Computed values

formula & space group & functional & result \\
\hline
ScAl2Ge2 & P-3m1 & r²SCAN & worst-axis resistivity scaling figure of merit ρ_0 × λ 111 ×10⁻¹⁶ Ω m² \\
Ac4Mg3Cd & P4/mmm, No. 123 & r²SCAN & reflectance (λ = 450 nm) 64 %; reflectance (λ = 550 nm) 63 %; reflectance (λ = 633 nm) 63 %; reflectance (λ = 650 nm) 63 % \\